We ran ωB97M-V/SMD//B3LYP-D4 on the third transition state in the aqueous cleavage of the Sn-O bond of Sn(OH)3-OSi(OH)3 (a cluster model of a silicate of Sn) by HF2⁻ (3 further explicit waters, etchant at 1 mol/L, a path on which the metal first binds the new group; at this point: Sn-O breaks) and found that its Sn-O Wiberg bond order (bond to the leaving group) is 0.06, its intrinsic atomic orbital charge on the central Sn is 2.02 e and its intrinsic atomic orbital charge on the leaving O is -0.91 e.
When the third transition state in the aqueous cleavage of the Sn-O bond of Sn(OH)3-OSi(OH)3 (a cluster model of a silicate of Sn) by HF with H3O⁺ (3 further explicit waters, etchant at 1 mol/L, its parts already together, a path on which the metal first binds the new group; at this point: Sn-O breaks) is calculated with ωB97M-V/SMD//B3LYP-D4, the Sn-O Wiberg bond order (bond to the leaving group) is 0.16.
We ran ωB97M-V/SMD//B3LYP-D4 on the first transition state in the aqueous cleavage of the Sn-O bond of Sn(CH3)(OH)2-OSn(OH)2CH3 (a cluster model of a tin-oxo resist) by HF (3 further explicit waters, etchant at 1 mol/L, a path on which the metal first binds the new group; at this point: Sn-F forms) and found that its Sn-O Wiberg bond order (bond to the leaving group) is 0.46, its intrinsic atomic orbital charge on the leaving O is -0.88 e and its Sn-F Wiberg bond order (forming bond) is 0.10.